Calculated properties

Task: estimate the r2SCAN with hybrid band edges result for an amorphous Ta$_{0.8}$La$_{0.2}$O$_{2.3}$/Ge gate stack (remark: a learned potential made the glass; this method failed its lab check).
Answer: conduction band offset (Ta$_{0.8}$La$_{0.2}$O$_{2.3}$ relative to Ge) 2.191 eV and valence band offset (hole barrier) 2.88 eV

Task: estimate the r2SCAN+rVV10 with HSE06 band edges result for the NiAl(110) (Pm-3m)/BaTiO$_{3}$(010) (Amm2) interface (remark: this method failed a lab check: a barrier's change between two metals on one substrate).
Answer: E$_{c}$ − E$_{F}$ at the interface 0.13 eV and E$_{F}$ − E$_{v}$ at the interface 3.39 eV